[DFT (PBE)] ZrNbCo4Si4 [C2/m]: calculated band-gap energy = 0.00 eV
[HSE06@PBE] Zn2SSe [R3m], -0.8% uniaxial strain along [0001]: calculated band-gap energy = 2.62 eV
[PBE0] Mo3WSe8 [P-6m2]: calculated band-gap energy = 1.85 eV
[DFT (PBE)] Cu2NF [P-4m2], at 5 GPa: calculated band-gap energy = 0.00 eV
[DFT (PBE)] Zn2As3I [C2/c]: calculated band-gap energy = 0.95 eV
[HSE06@PBE] AlInN2 [P3m1], at 10 GPa: calculated band-gap energy = 2.25 eV [experimental value: Al0.5In0.5N (alloy, wurtzite, P63mc): optical gap 2.56 eV (film, sputtered on sapphire, degenerate n-type 10^20-10^21 cm-3, Burstein-Moss shifted)]
[HSE06@PBE] Sr2Cl2BrI [R3m], +1.2% biaxial strain in the (0001) plane: calculated band-gap energy = 5.26 eV
[GW (G0W0@PBEsol)] diamond (carbon): calculated band-gap energy = 5.43 eV [experimental value: band gap 5.5 eV (diamond, 300 K)]